{"compound": "WSi2", "space_group": "I4/mmm", "system": "randomly placed interstitial N atoms, 12.2 per 100 lattice sites", "method": "LDA on PBEsol geometries", "remark": "a cell changed shape, which a film might not allow", "density of states at the Fermi level [states/(eV atom)]": 0.22}
{"compound": "TiN", "space_group": "Fm-3m", "system": "free-standing 1.19 nm diameter [100] nanowire, 50 atoms per repeat, as Ti25N25", "method": "RPBE on rescaled r²SCAN geometries", "density of states at the Fermi level [states/(eV atom)]": 0.513}
{"compound": "PtAl", "space_group": "No. 198", "system": "freestanding NW (wire axis ∥ [110], D = 0.46 nm), modeled as a periodic Al4Pt4 cell of 8 atoms", "method": "PBEsol + non-self-consistent spin-orbit coupling on rescaled r²SCAN geometries", "remark": "partly reconstructed from the ideal cut", "density of states at the Fermi level (broadened, with the Fermi level inside its gap) [states/(eV atom)]": 0.0600}
{"compound": "NbAs", "space_group": "No. 109", "system": "freestanding NW (wire axis ∥ [100], D = 1.25 nm), modeled as a periodic Nb12As12 cell of 24 atoms", "method": "PBEsol + non-self-consistent spin-orbit coupling on rescaled r²SCAN geometries", "remark": "partly reconstructed from the ideal cut; functionals differ widely on its moments; its moments gain little, and may vanish with more k-points", "density of states at the Fermi level [states/(eV atom)]": 0.732}
{"compound": "Rh", "space_group": "No. 225", "system": "freestanding 0.76-nm-thick (100)-oriented thin film, slab of 4 atomic layers, ordered N adlayer (6.9 atoms/nm²) on the top surface", "method": "RPBE on rescaled r²SCAN geometries", "density of states at the Fermi level (per atom of the conductor) [states/(eV atom)]": 1.59}
{"compound": "TaP", "space_group": "No. 109", "system": "freestanding NW (wire axis ∥ [110], D = 1.24 nm), modeled as a periodic Ta18P18 cell of 36 atoms", "method": "PBEsol on rescaled r²SCAN geometries", "remark": "partly reconstructed from the ideal cut", "density of states at the Fermi level [states/(eV atom)]": 0.511}
{"compound": "RhAl", "space_group": "Pm-3m", "system": "randomly placed Cu atoms on Al sites, 2.8 per 100 lattice sites, or 6% of the Al sites", "method": "r²SCAN on PBEsol geometries", "density of states at the Fermi level [states/(eV atom)]": 0.14}
{"compound": "CuAl2", "space_group": "No. 140", "system": "freestanding 2.9-nm-thick (100)-oriented thin film, 29 atomic planes, both surfaces truncated at the Al plane 1.09 Å above the next Al plane", "method": "r²SCAN", "density of states at the Fermi level [states/(eV atom)]": 0.349}
{"compound": "IrAl", "space_group": "Pm-3m", "system": "free-standing 1.06 nm thick (110) film, 5 atomic layers, with 7.9 F atoms/nm² adsorbed in an ordered layer on the top face", "method": "RPBE on rescaled r²SCAN geometries", "density of states at the Fermi level (per atom of the conductor) [states/(eV atom)]": 0.311}
{"compound": "Ru", "space_group": "No. 194", "system": "freestanding 1.17-nm-thick (10-10)-oriented thin film, ordered oxygen adlayer of 8.7 atoms per nm² on top of a slab of 10 atomic layers, each face cut at a plane of ruthenium 0.78 Å above the next plane", "method": "RPBE on rescaled r²SCAN geometries", "remark": "functionals differ widely on its moments", "density of states at the Fermi level (per atom of the conductor) [states/(eV atom)]": 1.05}
{"compound": "Al3Sc", "space_group": "No. 221", "system": "freestanding 0.71-nm-thick (111)-oriented thin film, slab of 3 atomic layers, ordered O adlayer (3.5 atoms/nm²) on the top surface", "method": "RPBE on rescaled r²SCAN geometries", "density of states at the Fermi level (per atom of the conductor) [states/(eV atom)]": 0.557}
{"compound": "Al2Sc", "space_group": "No. 227", "system": "scandium atoms randomly occupying aluminum lattice sites, 9% of Al sites, equivalent to 5.9 per 100 total lattice sites", "method": "LDA on PBEsol geometries", "density of states at the Fermi level [states/(eV atom)]": 0.73}
{"compound": "W", "space_group": "Im-3m", "system": "randomly placed interstitial O atoms, 6.0 per 100 lattice sites", "method": "GGA-PBEsol", "density of states at the Fermi level [states/(eV atom)]": 0.47}
{"compound": "Cu", "space_group": "No. 225", "system": "freestanding 3.1-nm-thick (111)-oriented thin film, number of atomic layers N = 15", "method": "RPBE on rescaled r²SCAN geometries", "density of states at the Fermi level [states/(eV atom)]": 0.316}
{"compound": "NiAl", "space_group": "No. 221", "system": "atomic site-swapping disorder, LRO parameter 0.75, ordered = 1, random = 0", "method": "GGA-PBEsol", "density of states at the Fermi level [states/(eV atom)]": 0.41, "energy above the perfect crystal [eV/atom]": 0.134}
{"compound": "ZrN", "space_group": "No. 225", "system": "randomly distributed Zr vacancies, 24% of Zr sites, equivalent to 12.0 per 100 total lattice sites", "method": "GGA-PBEsol", "density of states at the Fermi level [states/(eV atom)]": 0.084}